Calculated properties

We ran optB88-vdW on Hf2Rb2O5 (P4/mmm) and found that its volume is 16.6 Å³ per atom.
We ran DFT-LDA on CdSiTe2 (P-6m2) and found that its elastic constant C44 is 13.23 GPa.